First-principles data

r2SCAN with HSE06 band edges run on film of LaTe on AlGaN₂(0001̄) (remark: this method failed its lab check) finished: Φ_Bn = 1.79 eV, Φ_Bp = 2.40 eV